First-principles data

HSE06 gives Cd₄HgS₄Te (Cm) a shortest S–X distance (X in the first shell) of 2.548 Å and a distance from sulfur to the furthest atom in its first coordination sphere of 2.579 Å. r2SCAN predicts that Y₄SnSbS₂ (P2/m) has a shortest S–X distance (X in the first shell) of 2.875 Å and a distance from sulfur to the furthest atom in its first coordination sphere of 2.905 Å. HSE06 predicts that MgHg2S3 (Cc) has a shortest S–X distance (X in the first shell) of 2.450 Å and a distance from sulfur to the furthest atom in its first coordination sphere of 2.568 Å. r²SCAN+D3(BJ) predicts that P₄S₉ (tetraphosphorus nonasulfide) (P2₁/c) has a shortest S–X distance (X in the first shell) of 1.911 Å and a distance from sulfur to the furthest atom in its first coordination sphere of 2.116 Å.